Computed values

| Compound | Case | Theory | Remark | Initial-state ΔBE(O 1s) vs. the O mean in the defect-free film [eV] | Initial-state O 1s core-level binding energy shift relative to the same atom in the defect-free structure [eV] |
|---|---|---|---|---|---|
| am-InGaZnO4 | O atom (bonded to 2 In, 1 Ga and 1 Zn; 2.95 Å from the defect) at an O vacancy (charge +2; the missing O was bonded to 2 In and 2 Ga; nearest metals Ga at 2.2 Å, In at 2.3 Å, Ga at 2.3 Å, In at 2.7 Å and Zn at 3.0 Å) | DFT-r2SCAN | not checked against measurements; a learned potential made the glass; includes a lasting rearrangement of the glass; without the cell's charged background, about 0.2 eV higher per unit of positive charge; with the core hole its sign may differ | 0.04 | 0.24 |